{"compound": "a Si dangling bond (backed by two Si and one O) near the interface of La-doped HfO2/SiO2 on Si(001)", "system": "0.5 Å into the Si from interface 1, the upper (001) face of Si against SiO2, total charge 0, reaction: Si-H → bare Si + H in a nearby bond", "method": "r²SCAN + transition-state theory with a kT/h prefactor", "remark": "one path at one site in one model; the same calculation in HSE06 missed its lab check", "log10 kf (kf in s⁻¹, ZPE-corrected) at 125 °C": -22.6, "log10 kf (kf in s⁻¹, ZPE-corrected) at 400 °C": -7.8, "log10 of the ZPE-corrected reverse rate constant in s⁻¹ at 125 °C": 5.6, "log10 of the ZPE-corrected reverse rate constant in s⁻¹ at 400 °C": 8.8}